compound; symmetry; theory; result
Y2Zr2S7; Imm2, No. 44; r²SCAN shifted to the HSE06 gap; "long-wavelength index of refraction 3.09; ε_inf 9.52; real part of the complex refractive index at 589 nm 3.25; long-wavelength Δn 0.074; birefringence at 589 nm 0.158; direct absorption edge (α = 1 μm⁻¹) 1.07 eV"
Ca2AuN; R3m, No. 160; r²SCAN shifted to the HSE06 gap; "long-wavelength index of refraction 3.35; ε_inf 11.3; real part of the complex refractive index at 589 nm 3.79; long-wavelength Δn 0.258; birefringence at 589 nm 0.262; direct absorption edge (α = 1 μm⁻¹) 1.17 eV"
KCrP2O7; P2_1/c, No. 14; r²SCAN+U shifted to the HSE06 gap; "long-wavelength index of refraction 1.64; ε_inf 2.70; real part of the complex refractive index at 589 nm 1.66; long-wavelength Δn 0.022; birefringence at 589 nm 0.025; Abbe number 55"
Ga2CrPuO8; Cmmm, No. 65; r²SCAN shifted to the HSE06 gap; "long-wavelength index of refraction 2.48; ε_inf 6.16; real part of the complex refractive index at 589 nm 2.73; long-wavelength Δn 0.450; birefringence at 589 nm 0.577; direct absorption edge (α = 1 μm⁻¹) 2.24 eV"
PaBrCl3; C2/m, No. 12; r²SCAN+rVV10 shifted to the HSE06 gap; "long-wavelength index of refraction 1.93; ε_inf 3.71; real part of the complex refractive index at 589 nm 1.97; long-wavelength Δn 0.077; birefringence at 589 nm 0.087; Abbe number 31"
C32H26O8; P-1, No. 2; r²SCAN+rVV10 shifted to the HSE06 gap; "long-wavelength index of refraction 1.86; ε_inf 3.47; real part of the complex refractive index at 589 nm 1.96; long-wavelength Δn 0.303; birefringence at 589 nm 0.389; direct absorption edge (α = 1 μm⁻¹) 2.57 eV"
caesium arsenide (Cs3As); P6_3cm, No. 185; r²SCAN+rVV10 shifted to the HSE06 gap; "long-wavelength index of refraction 2.67; ε_inf 7.12; real part of the complex refractive index at 589 nm 2.79; long-wavelength Δn 0.076; birefringence at 589 nm 0.548; direct absorption edge (α = 1 μm⁻¹) 1.24 eV"
RbAgSe4; P2_12_12_1, No. 19; r²SCAN+rVV10 shifted to the HSE06 gap; "long-wavelength index of refraction 2.64; ε_inf 6.99; real part of the complex refractive index at 589 nm 3.37; long-wavelength Δn 0.367; birefringence at 589 nm 0.862; direct absorption edge (α = 1 μm⁻¹) 1.98 eV"
orthorhombic SrPbO3; Pnma; r²SCAN shifted to the HSE06 gap; "long-wavelength index of refraction 2.34; ε_inf 5.49; real part of the complex refractive index at 589 nm 2.75; long-wavelength Δn 0.005; birefringence at 589 nm 0.127; direct absorption edge (α = 1 μm⁻¹) 1.85 eV"
nickel selenite (NiSeO3); C2/m, No. 12; r²SCAN+U+rVV10 shifted to the HSE06 gap; "long-wavelength index of refraction 1.94; ε_inf 3.78; real part of the complex refractive index at 589 nm 1.99; long-wavelength Δn 0.218; birefringence at 589 nm 0.235; Abbe number 30"
C28H32O4S2; P-1, No. 2; r²SCAN+rVV10 shifted to the HSE06 gap; "long-wavelength index of refraction 1.97; ε_inf 3.88; real part of the complex refractive index at 589 nm 1.87; long-wavelength Δn 0.729; birefringence at 589 nm 0.530; direct absorption edge (α = 1 μm⁻¹) 1.90 eV"
KCrSe2; R-3m, No. 166; r²SCAN shifted to the HSE06 gap; "long-wavelength index of refraction 2.65; ε_inf 7.02; real part of the complex refractive index at 589 nm 3.22; long-wavelength Δn 0.307; birefringence at 589 nm 0.620; direct absorption edge (α = 1 μm⁻¹) 2.18 eV"